orthorhombic Zr3SnN in Cmcm, in the Ti3SnN lattice | PBEsol | Debye temperature derived from elastic moduli: 442.1 K